Al$_2$O$_3$ on (001)-oriented Si, added P atom (bonded to 3 Si at 2.27 to 2.31 Å; 0.7 Å into the Si from the interface) at a Si dangling bond (backed by three Si) with P in place of the Si (charge 0; 0.7 Å into the Si from the interface) in a stack / PBEsol ΔSCF on HSE06 geometries (remark: atoms' shifts narrowly missed their lab check; one small model of the interface) / P 2p3/2 peak position in binding energy (zero at the Si VBM, one-point experimental calibration): 128.85 eV
bare TiN(100), P atom (in Cl2P; bonded to 2 Cl, and to Ti of the surface) of reacted PCl3 (split into Cl2P (on Ti) and Cl (on Ti)), coverage 0.86 per nm² / PBEsol ΔSCF on r2SCAN+rVV10 geometries (remark: its lab check passed, but had no case like this; other products may be lower) / P 2p3/2 core-level binding energy relative to E$_F$ (calibrated against one experimental peak): 130.26 eV
a-SiO$_2$ with OH coverage of 4.1 nm⁻², P atom (in ClP; bonded to Cl, and to 2 O of the surface) of the adsorbed product of the step O-H* + O-PCl2* → (O)2PCl* + HCl (earlier: PCl3 binds at O-H and loses Cl as HCl), coverage 0.69 per nm² / PBEsol ΔSCF on r2SCAN+rVV10 geometries (remark: its lab check passed, but had no case like this; one small patch, and a learned potential made the glass; the surface is metastable, as it has a lower form; the product may have lower forms) / E$_B$(P 2p3/2) (adsorbate-free surface E$_{vac}$ = 0, calibrated to one experimental line): 139.09 eV
clean (110) surface of GaAs, P atom (bonded to 3 H, and to Ga of the surface) of intact adsorbed PH3, coverage 0.74 per nm² / PBEsol ΔSCF on r2SCAN+rVV10 geometries (remark: its lab check passed, but had no case like this) / E$_B$(P 2p3/2) (adsorbate-free surface E$_{vac}$ = 0, calibrated to one experimental line): 136.26 eV
bare InP(110), surface P atom (bonded to In, and to 3 O of the adsorbate; 0.5 Å above the adsorbate-free surface's top heavy atom) beside reacted RuO4 (split into O3Ru (on In and P) and O (on In and P)), coverage 0.68 per nm² / HSE06 ΔSCF on r2SCAN+rVV10 geometries (remark: its lab check passed, but had no case like this; other products may be lower) / E$_B$(P 2p3/2) (adsorbate-free surface E$_{vac}$ = 0, calibrated to one experimental line): 137.35 eV / P 2p3/2 core-level shift with respect to the substrate line: 4.01 eV